DFT results

Ca₂GaPS₅ (Pnma), no spin by r2SCAN+rVV10 => bulk modulus B0 37 GPa
ZrWO₄ (110) surface (P2/c) by r²SCAN => γ_surf 0.20 J m-2
Zr₄Ir (I4/m) by BEEF-vdW => volume per atom 21.0 Å^3/atom
TiPdGe (Pnma) by the RPA on formation and cohesion (on r2SCAN's orbitals) (remark: from hcp Ti) => RPA-calculated E_form -0.74 eV per atom
YCo₂GaC (Cmcm) by r²SCAN => calculated density 7.00 g/cm³, energy relative to competing phases 39 meV/atom, cohesive energy Ec 5.14 eV per atom, density of states at the Fermi level 0.53 per eV per atom
alpha-gadolinium metaborate by r²SCAN => formation energy from the elements -2.94 eV per atom
LiHC₂O₂ (P1̄) by diffusion Monte Carlo on cohesion (with LDA's fixed nodes, against r2SCAN+rVV10) => ΔE_coh (DMC − DFT) -0.05 eV per atom
Al₄SnO₇ (Pmn2₁) by r²SCAN => magnetic moment per atom 0.00 μB per atom